Simulation summary

* ordered In₀.₅Al₀.₅P [Pmc2₁, #26]: DFT-r2SCAN formation enthalpy -0.55 eV/atom
* Mn₃Co₄Al [I4/mmm, #139]: DFT-r2SCAN shear modulus 125 GPa, E-modulus 311 GPa
* WN₂ [Pa3̄, #205]: DFT-r2SCAN incompressibility 333 GPa
* Cs2O [Pnnm]: DFT-r2SCAN density 4.76 g/cm3, ΔE vs. competing phases 58 meV/atom, atomization energy per atom 2.45 eV/atom [measured: Cs2O (R-3m): cohesive energy 2.58 eV per atom (heats of formation); Cs2O (anti-CdCl2 type, R-3m): density 4.71 g/cm³ (powder, calculated from measured lattice constants, X-ray density)]